When unstrained Ti2AlC (MAX phase, P63/mmc) is measured, the band gap is 0 eV (a metal, no gap).
Task: estimate the PBEsol+DMFT result for Ti2AlC MAX phase (P63/mmc) (+3% biaxial strain in the (10-10) plane).
Answer: calculated band-gap energy 0.00 eV

Q: What does r²SCAN give for Cs₂Rb₂KCuP₂ (#166)?
A: The electron band mass is 0.26 m_e.

Q: What does MACE-MPA-0 (machine-learned potential) give for TiTaFeIr (#216)?
A: The bulk modulus B0 is 188 GPa.

Task: estimate the LDA result for MgTaRu₂ (#225).
Answer: formation energy per atom -0.32 eV per atom

Task: estimate the rVV10 result for C₁₈H₄F₄N₄Se₄ (#2) (on the lattice of C18H4F4N4S4).
Answer: calculated band-gap energy 1.03 eV

Task: estimate the GGA-PBEsol result for Ag₂Sb₂MnS₆ (#12) (remark: without LO-TO splitting).
Answer: top zone-centre optical mode 292 cm-1

Experiment gives MoN (hexagonal) at ambient pressure a density of 9.2 g/cm³ (298 K). Experiment gives MoN (hexagonal, N superlattice, P63mc) at ambient pressure a = 5.725, c = 5.608 Å.
Q: What does r²SCAN give for delta-MoN (P63mc) (at 20 GPa)?
A: The lattice constant a is 5.631 Å, the cell parameter along the c axis is 5.583 Å, the crystallographic density Dx is 9.528 g cm⁻³, the ⟨dNN⟩ is 2.118 Å, the smallest first-neighbour distance of molybdenum is 2.105 Å and the distance from Mo to its farthest first-shell neighbor is 2.181 Å.

Task: estimate the HSEsol result for EuAgAl₃ (#107).
Answer: density of electronic states g(E) within roughly 0.2 eV on either side of the Fermi level 0.355 states/eV per atom, near-EF spin polarization 6.98 % and largest atomic spin magnetic moment 6.910 μ_B

Q: What does GGA-PBEsol give for RbRhS2 (R-3m)?
A: The elastic stiffness constant C33 is 93.22 GPa, the elastic stiffness constant C44 is 37.95 GPa, the Poisson's ratio (Voigt–Reuss–Hill average) is 0.270, the polycrystalline P-wave velocity is 4.925 km s⁻¹, the S-wave velocity of the polycrystalline material is 2.763 km s⁻¹ and the Debye temperature derived from elastic moduli is 335.1 K.

Task: estimate the BEEF-vdW result for LaTiFe2Ge2 (P-3m1).
Answer: density of electronic states g(E) within roughly 0.2 eV on either side of the Fermi level 0.698 states/eV per atom

Task: estimate the EAM (force field) result for Fe₄Pd₄Ni (#139).
Answer: shear modulus (VRH average) 50.22 GPa, VRH Young's modulus 137.1 GPa, elastic stiffness constant C11 256.7 GPa, elastic stiffness constant C12 100.8 GPa, elastic stiffness constant C13 152.5 GPa and elastic stiffness constant C33 199.7 GPa

Q: What does vdW-DF3-opt1 give for C₄H₈N₂O₃ (#4) (at 3 GPa)?
A: The hole effective mass (harmonic mean over directions) is 2.203 m_e.

Q: What does MACE-MPA-0 (machine-learned potential) give for Rb₂FeSe₂O₆ (#166)?
A: The shear modulus (VRH average) is 16.58 GPa, the VRH Young's modulus is 44.59 GPa, the elastic stiffness constant C11 is 85.72 GPa, the elastic stiffness constant C12 is 54.09 GPa, the elastic stiffness constant C13 is 23.17 GPa and the elastic stiffness constant C33 is 70.58 GPa.

Task: estimate the AM05 result for Pt3Ni (P4/mmm) (+1.6% uniaxial strain along [001]).
Answer: density of electronic states g(E) within roughly 0.2 eV on either side of the Fermi level 1.563 states/eV per atom, average Fermi velocity 3.181 10⁵ m/s, near-EF spin polarization -26.18 % and largest atomic spin magnetic moment 0.764 μ_B

Task: estimate the PET-OMat-S (machine-learned potential) result for Sc₅BiSe₄ (#71).
Answer: cell volume per atom 22.0 Å^3/atom

Q: What does r²SCAN give for Hf₃Ti₃CoSeS (#174)?
A: The formation energy per atom is -0.77 eV per atom.